## Ca1 Cu1 Ni1 Si2 (No. 119), neutral N in an interstitial position, 25 atoms per supercell, pure elements as reference
r²SCAN+rVV10 results
E_form: -1.0 eV

## Ta4AuSiC2 (P-6m2), neutral Au vacancy, 32-atom cell, from the pure elements
PET-MAD-S 1.6 (machine-learned potential) results
E_form: 2.3 eV

## Mn2 Si1 W1 (No. 123), neutral antisite Mn on the Si sublattice, 32 atoms per supercell, pure elements as reference
MACE-MPA-0 (machine-learned potential) results
E_form: 0.9 eV

## Al5 Cu1 Ti1 (No. 160), neutral O in an interstitial position, 28 atoms per supercell, pure elements as reference
LDA results
remark: doubtful: it includes the strain energy of another functional's geometry
E_form: -3.9 eV

## Mo2 V1 (No. 139), neutral C in an interstitial position, in the molybdenum-rich limit, using a cell of 27 atoms
PET-OMat-S (machine-learned potential) results
E_form: 0.3 eV

## In8 S1 Se4 Te3 (No. 156), neutral In vacancy defect (site 3 of 8), 48 atoms per supercell, pure elements as reference
HSE06+D3(BJ) results
remark: doubtful: it includes the strain energy of another functional's geometry
E_form: 3.5 eV

## As6 Bi1 K3 Se12 (No. 147), neutral K vacancy defect (12-fold site), 44 atoms per supercell, pure elements as reference
HSE06 results
remark: doubtful: it includes the strain energy of another functional's geometry
E_form: 3.6 eV

## Ga2 S1 Te1, neutral antisite Ga on the S sublattice in a sheet, 48 atoms per supercell, pure elements as reference
PBEsol results
remark: doubtful
E_form: 2.3 eV

## Cu4 In2 Mg1 Ti1 (No. 123), neutral Cu vacancy defect, 32 atoms per supercell, pure elements as reference
HSE06 results
remark: doubtful: it includes the strain energy of another functional's geometry
E_form: 0.5 eV

## C2 N2 Pb1 S2 (No. 15), neutral N self-interstitial, 28 atoms per supercell, pure elements as reference
LDA results
remark: doubtful: it includes the strain energy of another functional's geometry
E_form: 1.4 eV

## HfVS2Se2, neutral V vacancy in a sheet, 36-atom cell, from the pure elements
LDA results
remark: doubtful: it includes the strain energy of another functional's geometry
E_form: 3.9 eV

## Al7 As4 Ga1 Sb4 (No. 146), neutral Al vacancy defect (site 2 of 3), 32 atoms per supercell, pure elements as reference
LAK results
remark: doubtful: it includes the strain energy of another functional's geometry
E_form: 2.0 eV

## Cd3 K2 P4 Sn1 (No. 1), neutral antisite Cd on the K sublattice (6-fold site), 30 atoms per supercell, pure elements as reference
PBEsol results
E_form: 2.0 eV

## Al1 Ni1 Ru1 Ti1 (No. 216), neutral antisite Al on the Ni sublattice, 32 atoms per supercell, pure elements as reference
mBEEF results
remark: doubtful: it includes the strain energy of another functional's geometry
E_form: 0.8 eV

## Ag1 Al4 Cu3 Ti4 (No. 38), neutral Cu vacancy defect (site 2 of 2), 36 atoms per supercell, pure elements as reference
PET-OMat-S (machine-learned potential) results
E_form: 1.4 eV

## Al1 C2 Nb2 W1 (No. 156), neutral W vacancy defect (6-fold site), 48 atoms per supercell, pure elements as reference
r²SCAN+SOC results
E_form: 1.3 eV

## Al4 O10 Ti1 Zr1 (No. 38), neutral Al vacancy defect (site 1 of 2), 48 atoms per supercell, pure elements as reference
MACE-MPA-0 (machine-learned potential) results
E_form: 11.4 eV

## As2 Ge3 P1 (No. 12), neutral Li in an interstitial position, 36 atoms per supercell, pure elements as reference
r2SCAN results
remark: doubtful: it includes the strain energy of another functional's geometry
E_form: -0.3 eV

## CdHg2Zn3S6 (P3m1), neutral S vacancy (next to 1 Hg and 3 Zn), 48-atom cell, from the pure elements
PBEsol results
E_form: 2.2 eV

## Hg1 Mg3 Te8 Zn4 (No. 156), neutral Zn vacancy defect (site 1 of 4), 48 atoms per supercell, pure elements as reference
AM05 results
remark: doubtful: it includes the strain energy of another functional's geometry
E_form: 2.5 eV

## Al11 Ti5 (No. 99), neutral antisite Ti on the Al sublattice (site 1 of 7), in the titanium-rich limit, using a cell of 32 atoms
MACE-MPA-0 (machine-learned potential) results
E_form: -0.4 eV

## Au2 Sn1 Ti1 (No. 123), neutral Ti vacancy defect, 32 atoms per supercell, pure elements as reference
PET-OMat-S (machine-learned potential) results
E_form: 0.9 eV

## C6 Ge1 Si6 Sn1 (No. 8), neutral Si vacancy defect (site 5 of 6), 28 atoms per supercell, pure elements as reference
optB88-vdW results
remark: doubtful: it includes the strain energy of another functional's geometry
E_form: 0.3 eV

## Al3 B5 N5 P3 (No. 8), neutral Al vacancy defect (site 3 of 3), 32 atoms per supercell, pure elements as reference
vdW-DF-cx results
remark: doubtful: it includes the strain energy of another functional's geometry
E_form: 5.4 eV